{"formula": "monoclinic HfO2", "sg": "P21/c", "case": "N on O's site next to Nb on Hf's site", "xc": "r2SCAN", "remark": "N_O–Nb_Hf(+6) may not be converged; N_O(+5) may not be converged", "pairing energy (N_O⁵⁺ + Nb_Hf¹⁺ → (N_O-Nb_Hf)⁶⁺, positive means attraction) [eV]": -0.96}